We ran r2SCAN+rVV10 on the reaction CH3* + H* → CH4(g) (recombinative desorption) at two neighbouring rebonded atoms at a step's foot (Ge-CH3 and Ge-H) on Si(001)-(2×1):H surface with SB steps of the rebonded type, bare only at the reaction site (4.73 nm² cell) and found that its zero-point energy difference between transition state and initial state is -0.10 eV.

We ran LAK on r2SCAN geometries on an In atom (bonded to 5 O; to 6 O without the defect; 2.90 Å from the defect) at an O vacancy holding two H (charge +2; as one H on metal and a hydroxyl; the missing O was bonded to 3 In and 1 Zn; nearest metals In at 2.0 Å, Zn at 2.1 Å, In at 2.3 Å, In at 2.7 Å and Ga at 3.1 Å) in amorphous 4:2:3 indium-gallium-zinc oxide (remark: such values missed their lab check, which had only other elements; a learned potential made the glass) and found that its QCC C_Q for In-115 is 213 MHz.

When an O atom (in CO; bonded to C) of reacted CoCp(CO)2 (split into C6H5CoO (on Ir) and CO (on Ir)) on O-covered Ir(111) (0.25 ML, fcc sites, 2×2) (coverage 0.98 per nm²) is calculated with PBEsol ΔSCF on r2SCAN+rVV10 geometries (remark: not checked against measurements; other products may be lower), the core-level O 1s binding-energy shift (relative to O bonded to C in gaseous CoCp(CO)2, after adding the adsorbate-free surface's work function) is -1.06 eV.

We ran scalar-relativistic r2SCAN on an isolated neutral Se–Te atom pair (lowest electronic state found, spin-unrestricted) and found that its difference between the numbers of majority- and minority-spin electrons at 0.9 Å is 2, its difference between the numbers of majority- and minority-spin electrons at 1 Å is 2, its difference between the numbers of majority- and minority-spin electrons at 1.1 Å is 2, its difference between the numbers of majority- and minority-spin electrons at 1.2 Å is 2, its difference between the numbers of majority- and minority-spin electrons at 1.3 Å is 2 and its difference between the numbers of majority- and minority-spin electrons at 1.4 Å is 2.

We ran HSE06 on the O-site Cl dopant in a-In₂O₃ (at an O site originally bonded to In at 2.05 Å, In at 2.11 Å, In at 2.20 Å, In at 2.23 Å) (remark: a learned potential made the glass; not checked against measurements; one site in one model; the ion has left its site, so it's more like an interstitial near a neutral vacancy) and found that its trap depth Ec − Et (1-/1+) is -0.99 eV.

When the fcc Cu(111) / 4 atomic planes of rock-salt ZrN(001) / fcc Cu(111) junction (listed from the bottom up, matched at 15:8:15 surface cells, strained by up to 1.7%, close-packed rows parallel, the two leads aligned) is calculated with r2SCAN (remark: an idealized interface), the spacing between the last plane of the lower Cu and the terminal ZrN plane is 2.67 Å, the minimum Cu-N distance at the interface between the lower Cu and the ZrN is 2.36 Å and the minimum Cu-Zr distance at the interface between the lower Cu and the ZrN is 2.73 Å.

When the transition state of the gas-phase oxidative addition Rh(C2H4)(acac) + SiH2Cl2 → Rh(SiH2Cl)(C2H4)(acac)Cl (singlet path; acac: acetylacetonate) is calculated with ωB97X-D3(BJ), the unsigned imaginary frequency νi is 30 1/cm and the net Hirshfeld charge on the first reactant moiety is 0.07 e.

When an O atom (bonded to 2 In and 1 Zn; 2.86 Å from the defect) at an O vacancy (charge +2; the missing O was bonded to 4 In; nearest metals In at 2.1 Å, In at 2.3 Å, In at 2.6 Å, In at 2.7 Å and Zn at 3.0 Å) in In-Zn-O in the amorphous phase (In:Zn at. ratio 1:1) is calculated with r2SCAN (remark: not checked against measurements; a learned potential made the glass; includes a lasting rearrangement of the glass; without the cell's charged background, about 0.2 eV higher per unit of positive charge; with the core hole its sign may differ), the initial-state oxygen 1s core-electron binding energy minus its mean value in the film without defects is -0.56 eV and the defect-induced initial-state shift in the O 1s binding energy of the same atom is -0.08 eV.